Calculated properties

mBEEF predicts that the Cu_Ru defect in cubic intermetallic Nb6RuIn (Pm-3, #200) (1 in 4) has an electronic DOS in a window of about ±0.4 eV centered on the Fermi energy of 0.872 states/eV per atom.

HSE gives the Se_S (q = 0) defect in orthorhombic Ga2SSe2 (Imm2, #44) (45-atom cell) an avg. 1NN radial relaxation around the defect (+ outward, − inward) of 0.040 angstrom and a maximum host-atom displacement Δr_max of 0.052 angstrom.